Calculated properties

compound; symmetry; functional; remark; E_form [eV atom⁻¹]
Ta₃MoW₄; Cmmm; OFR2; doubtful: it includes the strain energy of another functional's geometry; -0.09